ScRh3 on GaN(0001) by r2SCAN with HSE06 band edges (remark: this method failed its lab check) -> Schottky barrier Φn 1.39 eV, Schottky barrier Φp 1.76 eV
Y(10-10)/MoS2 monolayer by r2SCAN+rVV10 with HSE06 band edges (remark: this method failed a lab check: a barrier's change between two contacts, against spectra) -> Schottky barrier Φn 0.639 eV, Schottky barrier Φp 1.438 eV